Within HSE06@PBE, a neutral N vacancy (site 3 of 4) in Ge3Si3N8 (C2) (28-atom cell) (remark: doubtful) is found to have a net spin moment of the cell of 1 μB.